Computed values

When wurtzite-type AlN with lithium substituted on 2.08% and titanium on 4.17% of the cation sites (stress-free, one Al45Ti2LiN48 SQS, homogeneous ferroelectric reversal along the path through the layered-hexagonal nonpolar reference) is calculated with DFT (r2SCAN) (remark: not checked against measurements), the energy barrier to polarisation reversal, ΔEb is 185.8 meV per formula unit, the ΔE(reversed − initial), same dopant site occupancy is -1.1 meV per formula unit and the spontaneous polarization Ps (half the switched charge along c) is 132.6 μC cm⁻².

When wurtzite-type GaN with calcium substituted on 8.33% and tin on 8.33% of the cation sites (stress-free, one Ga40Ca4Sn4N48 SQS, homogeneous ferroelectric reversal along the path through the layered-hexagonal nonpolar reference) is calculated with r2SCAN+rVV10 (remark: not checked against measurements), the energy barrier to polarisation reversal, ΔEb is 388.8 meV per formula unit, the ΔE(reversed − initial), same dopant site occupancy is 6.4 meV per formula unit and the spontaneous polarization Ps (half the switched charge along c) is 126.3 μC cm⁻².

When wurtzite GaN with Gd on 33.3% of the cation sites ((0001) film at -1% biaxial strain, one quasi-random Ga32Gd16N48 cell, lowest unconstrained path found for polarization reversal in 48 formula units) is calculated with HSE06 on r2SCAN+rVV10 geometries (remark: not checked against measurements; may be too low), the energy barrier to polarisation reversal, ΔEb is 41.8 meV per formula unit.

When polar Pca2₁ HfO2 with cation-site fractions of 3.12% Ba and 6.25% Nb (no applied stress, one quasirandom Hf29Nb2BaO64 supercell, single-domain homogeneous reversal, Pbcm-mediated, O crossing from one side of the cation planes to the other) is calculated with HSE06 on r2SCAN+rVV10 geometries (remark: not checked against measurements), the energy barrier to polarisation reversal, ΔEb is 168.6 meV per formula unit.

We ran r2SCAN+rVV10 on polar Pca2₁ HfO2 with cation-site fractions of 3.12% Si and 3.12% Ce (at zero stress, one Hf30SiCeO64 SQS realization, spatially uniform switching, roles of polar and spacer layers exchanged) (remark: not checked against measurements; another path to the same state is lower) and found that its energy barrier to polarisation reversal, ΔEb is 63.3 meV per formula unit.

We ran DFT-PBEsol on wurtzite-type AlN with calcium substituted on 8.33% and hafnium on 8.33% of the cation sites ((0001) film, +1% biaxial strain, one Al40Ca4Hf4N48 SQS, lowest-barrier unconstrained switching path found, 48 f.u.) (remark: not checked against measurements) and found that its energy barrier to polarisation reversal, ΔEb is 65.9 meV per formula unit.

When polar orthorhombic (Pca21) ZrO2 with Zn on 3.12% of the cation sites and compensating vacancies on 1.56% of the O sites ((111) film at -2% biaxial strain, one quasi-random Zr31ZnO63 cell, lowest unconstrained path found for polarization reversal in 32 formula units) is calculated with DFT (r2SCAN) (remark: not checked against measurements), the energy barrier to polarisation reversal, ΔEb is 18.6 meV per formula unit.

When polar orthorhombic (Pca21) Hf0.5Zr0.5O2 ((011) epitaxial film, biaxial strain of 0%, alloy modelled by one Hf16Zr16O64 SQS, spatially uniform switching by oxygen transit through the metal planes, via Pbcm) is calculated with DFT (r2SCAN) (remark: not checked against measurements), the energy barrier to polarisation reversal, ΔEb is 163.7 meV per formula unit and the spontaneous polarization Ps (half the switched charge along c) is 68.5 μC cm⁻².

We ran HSE06 on r2SCAN+rVV10 geometries on polar Pca2₁ Hf0.5Zr0.5O2 with cation-site fractions of 3.12% Mg and 6.25% Ta (stress-free, one Zr15Hf14Ta2MgO64 SQS, homogeneous ferroelectric reversal along the tetragonal-mediated path) (remark: not checked against measurements) and found that its energy barrier to polarisation reversal, ΔEb is 53.6 meV per formula unit.

When wurtzite-type GaN with magnesium substituted on 16.7% and tantalum on 8.33% of the cation sites (0 GPa, one Ga36Mg8Ta4N48 quasirandom supercell, lowest of the unconstrained ferroelectric switching paths found, 48 formula units) is calculated with DFT (LDA) (remark: not checked against measurements), the energy barrier to polarisation reversal, ΔEb is 104.6 meV per formula unit.

When polar Pca2₁ HfO2 with cation-site fractions of 3.12% Ca and 6.25% Ta (at zero stress, one Hf29Ta2CaO64 SQS realization, spatially uniform switching, roles of polar and spacer layers exchanged) is calculated with DFT-PBEsol (remark: not checked against measurements; another path to the same state is lower), the energy barrier to polarisation reversal, ΔEb is 80.3 meV per formula unit.

When polar orthorhombic (Pca21) Hf0.5Zr0.5O2 with La on 3.12% of the cation sites and F on 1.56% of the anion sites (stress-free, one quasi-random Zr16Hf15LaO63F cell, lowest unconstrained path found for polarization reversal in 32 formula units) is calculated with DFT-PBEsol (remark: not checked against measurements), the energy barrier to polarisation reversal, ΔEb is 48.0 meV per formula unit.

When w-ZnO:Be with Be at 25% of cation sites ((0001) film, +2% biaxial strain, one Zn36Be12O48 SQS, lowest-barrier unconstrained switching path found, 48 f.u.) is calculated with DFT (r2SCAN) (remark: not checked against measurements), the energy barrier to polarisation reversal, ΔEb is 44.8 meV per formula unit.

We ran DFT-PBEsol on polar Pca2₁ Hf0.5Zr0.5O2 with cation-site fractions of 3.12% Zn and 3.12% W (stress-free, one Hf15Zr15ZnWO64 SQS, homogeneous ferroelectric reversal along the tetragonal-mediated path) (remark: not checked against measurements; the tetragonal structure is no minimum here, so the path may pass by others) and found that its energy barrier to polarisation reversal, ΔEb is 50.9 meV per formula unit, its ΔE(reversed − initial), same dopant site occupancy is 0.0 meV per formula unit and its spontaneous polarization Ps (half the switched charge along c) is 53.5 μC cm⁻².

When Na-substituted polar orthorhombic HfO2 with Na on 6.25% of cation sites and 4.69% of the O sites vacant to compensate it (0 GPa, one Hf30Na2O61 quasirandom supercell, lowest of the unconstrained ferroelectric switching paths found, 32 formula units) is calculated with r2SCAN+rVV10 (remark: not checked against measurements; the path passes a structure below both polar states), the energy barrier to polarisation reversal, ΔEb is 10.7 meV per formula unit.

We ran DFT (r2SCAN) on wurtzite AlN with Mg on 12.5% of the cation sites and Hf on 12.5% of the cation sites, with the dopants confined to every second basal plane (stress-free, Al36Mg6Hf6N48 cell, lowest unconstrained path found for polarization reversal in 48 formula units) (remark: not checked against measurements) and found that its energy barrier to polarisation reversal, ΔEb is 72.9 meV per formula unit.

We ran DFT (r2SCAN) on wurtzite-type GaN with magnesium substituted on 25% and germanium on 25% of the cation sites (stress-free, one Ga24Mg12Ge12N48 SQS, homogeneous ferroelectric reversal along the path through the layered-hexagonal nonpolar reference) (remark: not checked against measurements) and found that its energy barrier to polarisation reversal, ΔEb is 386.6 meV per formula unit, its ΔE(reversed − initial), same dopant site occupancy is 15.9 meV per formula unit and its spontaneous polarization Ps (half the switched charge along c) is 129.6 μC cm⁻².

When Pca2₁ ZrO2:N (3.12% anion-site substitution, 1.56% of O sites vacant for charge compensation) ((001) film at -2% biaxial strain, Zr32O61N2 cell, lowest unconstrained path found for polarization reversal in 32 formula units) is calculated with DFT-PBEsol (remark: not checked against measurements), the energy barrier to polarisation reversal, ΔEb is 27.8 meV per formula unit.

We ran DFT (LDA) on polar orthorhombic (Pca21) Hf0.5Zr0.5O2 with Y on 12.5% of the cation sites and Mo on 6.25% of the cation sites (stress-free, one quasi-random Hf13Zr13Y4Mo2O64 cell, uniform polarization reversal with the polar and spacer layers swapping roles) (remark: not checked against measurements) and found that its energy barrier to polarisation reversal, ΔEb is 27.1 meV per formula unit, its ΔE(reversed − initial), same dopant site occupancy is 6.7 meV per formula unit and its spontaneous polarization Ps (half the switched charge along c) is 52.0 μC cm⁻².

When polar orthorhombic (Pca21) Hf0.5Zr0.5O2 with Er on 6.25% of the cation sites and compensating vacancies on 1.56% of the O sites ((001) film at 0% biaxial strain, one quasi-random Hf15Zr15Er2O63 cell, uniform polarization reversal with the polar and spacer layers swapping roles) is calculated with DFT (LDA) (remark: not checked against measurements), the energy barrier to polarisation reversal, ΔEb is 46.2 meV per formula unit, the ΔE(reversed − initial), same dopant site occupancy is 17.5 meV per formula unit and the spontaneous polarization Ps (half the switched charge along c) is 51.4 μC cm⁻².

When Pca2₁ ZrO2 with 12.5% Ti on the cation sites ((111) film, +2% biaxial strain, one Zr28Ti4O64 SQS, lowest-barrier unconstrained switching path found, 32 f.u.) is calculated with r2SCAN+rVV10 (remark: not checked against measurements; the polar phase is strongly distorted), the energy barrier to polarisation reversal, ΔEb is 2.4 meV per formula unit.

When phosphorus-substituted Al0.67Sc0.33N in the wurtzite structure at an anion-site concentration of 2.08% (stress-free, one Al32Sc16PN47 SQS, homogeneous ferroelectric reversal along the path through the layered-hexagonal nonpolar reference) is calculated with DFT-PBEsol (remark: not checked against measurements), the energy barrier to polarisation reversal, ΔEb is 82.0 meV per formula unit, the ΔE(reversed − initial), same dopant site occupancy is 11.0 meV per formula unit and the spontaneous polarization Ps (half the switched charge along c) is 105.0 μC cm⁻².

When Ca-substituted polar orthorhombic HfO2 with Ca on 6.25% of cation sites and 3.12% of the O sites vacant to compensate it ((111) film, -2% biaxial strain, one Hf30Ca2O62 SQS, lowest-barrier unconstrained switching path found, 32 f.u.) is calculated with DFT (LDA) (remark: not checked against measurements), the energy barrier to polarisation reversal, ΔEb is 26.6 meV per formula unit.

We ran HSE06 on r2SCAN+rVV10 geometries on wurtzite-type AlN with magnesium substituted on 8.33% and hafnium on 8.33% of the cation sites (ε = -1% (biaxial), (0001) film, Al40Mg4Hf4N48 SQS supercell, collective wurtzite-to-wurtzite inversion via the layered-hexagonal geometry) (remark: not checked against measurements) and found that its energy barrier to polarisation reversal, ΔEb is 394.8 meV per formula unit.